PBEsol run on Ba3CaFeRuO9 [P3m1] (remark: doubtful) finished: bulk modulus K = 129 GPa
r2SCAN run on MgAgSr2 [Amm2, no. 38] finished: mean density of states in a window of roughly ±0.2 eV centred on E_F = 0.721 states/eV per atom, average electron speed at the Fermi level = 4.610 10⁵ m/s, orientationally averaged unscreened plasma frequency = 3.906 eV, direction-averaged ρλ = 19.12 10⁻¹⁶ Ω m²
LAK run on NaCl-type SnAs finished: mean density of states in a window of roughly ±0.4 eV centred on E_F = 0.333 states/eV per atom
r2SCAN run on PuCs2Br5Cl [Cm, no. 8] finished: calculated VBM–CBM gap = 0.72 eV
r2SCAN run on ZnLa7 [Fm-3m, no. 225] finished: E_form = -0.02 eV atom⁻¹
r2SCAN+D3(BJ)-ATM+SOC run on TaMo3Au2 [Amm2] finished: mean density of states in a window of roughly ±0.2 eV centred on E_F = 0.647 states/eV per atom
HSE12s run on ZnAuPd [I4mm, no. 107], (001) plane strained biaxially by +1.5% finished: mean density of states in a window of roughly ±0.2 eV centred on E_F = 0.281 states/eV per atom, average electron speed at the Fermi level = 10.30 10⁵ m/s, total energy per atom referenced to zero strain = 1.821 meV per atom, average in-plane normal stress (+ tensile, − compressive) = 1.207 GPa
PET-OMAD-S (machine-learned potential) run on HfZrN [Cmmm] finished: lowest optical-branch frequency at the BZ center (negative for an imaginary mode) = -184.8 cm^-1